Hf2V2C3 (space group C2/m), interstitial O
functional: r²SCAN
O binding energy (one added atom): 3.31 eV
volume change on inserting one O atom: 1.0 Å^3
change in total magnetic moment of the cell on adding one O atom: 0.00 μ_B

Au2CdSn (space group Pm)
functional: r²SCAN
formation energy per atom: -0.14 eV/atom

CaW15Rh48 (space group Fmm2)
functional: GGA-PBEsol
magnetic moment per atom: 0.00 μ_B/atom

Ba4ORbSb3 (space group I4/mcm), La(Ba)
functional: the study of a defect in HSE06 (in r2SCAN+rVV10's lattice)
acceptor transition level of the defect above the valence band maximum (HSE06): 1.16 eV
HSE06-calculated depth ΔE of the deepest defect level from the closer of Ec and Ev: 0.40 eV
dopant donor ionisation energy from the conduction-band edge calculated with HSE06: 0.40 eV

O10Sn3Sr4 (space group Pbca)
functional: r²SCAN
cell volume per atom: 13.9 Å³/atom

O10Sn2Ti3 (space group Cmm2)
functional: r²SCAN
D_calc: 5.40 g/cm3
energy relative to competing phases: 36 meV/atom
cohesive energy (E_coh): 5.97 eV/atom

CdC2O2N2H6I2 (space group P-1), (110) slab
functional: r2SCAN+rVV10
γ_surf: 0.17 J/m^2

Rh2Ge3 (space group P63/mmc), (20-21) surface
functional: r²SCAN
work function φ: 4.62 eV

trizinc diantimonide (space group P42/nmc), (211) slab
functional: r2SCAN+rVV10
γ_surf: 0.51 J/m^2

CeO6Th2 (space group Immm)
functional: derived from HSE06, and from the study of self-trapping (r2SCAN, with the carrier's self-interaction removed)
calculated band gap minus the self-trapped hole level depth: 2.55 eV

Th6Mn23-type Fe23Lu6 (space group Fm-3m)
functional: r2SCAN+rVV10
D_calc: 9.24 g/cm3
energy relative to competing phases: -34 meV/atom
cohesive energy (E_coh): 4.93 eV/atom
density of states at the Fermi level: 0.33 per eV per atom

Ge5O24Zn12Zr (space group P1)
functional: r2SCANh
cell volume per atom: 13.4 Å³/atom

LaPd4Si2 (space group P42/mnm)
functional: r²SCAN
incompressibility: 145 GPa

Ba4HfO6 (space group R-3c)
functional: r2SCANh
calculated smallest valence-to-conduction band separation at the same k-point: 4.28 eV
D_calc: 6.82 g/cm3
energy relative to competing phases: 59 meV/atom

Zn2SnSiP4 (space group I-4), interstitial Ga
functional: the study of a defect (r2SCAN, against HSE06's band edges)
E_f(defect) at EF = (EV + EC)/2 for the most favorable chemical potentials: 3.44 eV
interstitial formation energy at mid-gap (elemental reference): 2.86 eV

CsF3MoO2 (space group Imma)
functional: G0W0 with the Bethe-Salpeter equation (from r2SCAN)
calculated G0W0+BSE optical gap: 3.54 eV
G0W0-BSE energy of the first direct exciton: 3.57 eV
calculated exciton binding energy Eb accounted for in the optical band gap: 3.36 eV